PBEsol (partly with r2SCAN force constants) + T-matrix and Boltzmann transport predicts that Zn on Si's site in 4H-SiC (space group P63mc) (4H polytype, hexagonal (h) Si site, charge -1, 1 unpaired electron, no free-carrier scattering, 1e20 defects/cm³, averaged over directions) (remark: the same calculation in r2SCAN missed its lab check on dopants that give free carriers; the defect's scattering is probably a little low; leaves out scattering by the defect's spin or reorientation; rough, as its electronic state depends on the k-points; sensitive to a small gap between the defect's levels) has a phonon heat conductivity at a temperature of 200 K of 279 W m⁻¹ K⁻¹, a phonon heat conductivity at a temperature of 400 K of 123 W m⁻¹ K⁻¹ and a phonon heat conductivity at a temperature of 600 K of 84.9 W m⁻¹ K⁻¹.